First-principles data

Calculations on Ir(EtCp)(cod) adsorbed on Ir(100) (cod: 1,5-cyclooctadiene) with r²SCAN+rVV10//rev-vdW-DF2 (remark: the same calculation in rev-vdW-DF2 missed its lab check) yield an adsorption energy E_ads (negative = bound) of -2.23 eV and a formation energy w.r.t. Ir(s) + CH₄(g) + H₂(g) of 15.04 eV.